When a Br-for-S substitution in Hf2 S1 Se5 Ti1 (P3m1) (1 in every 4 substituted) is calculated with rVV10, the substitutional energy is 0.37 eV.